gas-phase protolysis Pt(MeCp)(CH3)3 + H2O2 → Pt(MeCp)(CH3)2(OOH) + CH4
functional: transition-state theory with Eckart tunneling on PBE0-D3(BJ)//ωB97X-D3(BJ)
remark: the same calculation in ωB97M-V missed its lab check on rates
log10 of the rate constant in cm³ molecule⁻¹ s⁻¹ (100 °C, high-pressure limit): -35.7
log10 of the rate constant in cm³ molecule⁻¹ s⁻¹ (200 °C, high-pressure limit): -31.4
log10 of the rate constant in cm³ molecule⁻¹ s⁻¹ (300 °C, high-pressure limit): -28.5
log10 of the rate constant in cm³ molecule⁻¹ s⁻¹ (400 °C, high-pressure limit): -26.4

gas-phase silylation Si(CH3)3(N(CH3)2) + SiH4 → CH3Si(CH3)2SiH3 + HN(CH3)2
functional: transition-state theory with Eckart tunneling on CCSD(T)//ωB97X-D3(BJ)
remark: not checked against measurements
log10 of the rate constant in cm³ molecule⁻¹ s⁻¹ (100 °C, high-pressure limit): -41.3
log10 of the rate constant in cm³ molecule⁻¹ s⁻¹ (200 °C, high-pressure limit): -35.5
log10 of the rate constant in cm³ molecule⁻¹ s⁻¹ (300 °C, high-pressure limit): -31.6
log10 of the rate constant in cm³ molecule⁻¹ s⁻¹ (400 °C, high-pressure limit): -28.9

gas-phase silylation Ni(CH2CHCH2)Cp + SiH2Cl2 → Ni(SiHCl2)Cp + CH3CHCH2
functional: transition-state theory with Eckart tunneling on PW6B95-D3(BJ)//ωB97X-D3(BJ)
remark: not checked against measurements; part of the path wasn't followed, so the barrier may be higher
log10 of the rate constant in cm³ molecule⁻¹ s⁻¹ (100 °C, high-pressure limit): -23.4
log10 of the rate constant in cm³ molecule⁻¹ s⁻¹ (200 °C, high-pressure limit): -21.6
log10 of the rate constant in cm³ molecule⁻¹ s⁻¹ (300 °C, high-pressure limit): -20.4
log10 of the rate constant in cm³ molecule⁻¹ s⁻¹ (400 °C, high-pressure limit): -19.6

gas-phase reaction HfCpCl3 + Si(NH2)4 → Hf(NH2)Cl3 + Si(NH2)3(cyclo[CHCHCHCHCH]), second reactant: a molecular model of an amino group; surface modeled: silicon nitride
functional: transition-state theory with Eckart tunneling on ωB97M-V//ωB97X-D3(BJ)
remark: not checked against measurements; another of the model's groups binds in the highest saddle, which may lie too low
log10 of the rate constant in cm³ molecule⁻¹ s⁻¹ (100 °C, high-pressure limit): -29.5
log10 of the rate constant in cm³ molecule⁻¹ s⁻¹ (200 °C, high-pressure limit): -26.8
log10 of the rate constant in cm³ molecule⁻¹ s⁻¹ (300 °C, high-pressure limit): -25.1
log10 of the rate constant in cm³ molecule⁻¹ s⁻¹ (400 °C, high-pressure limit): -23.9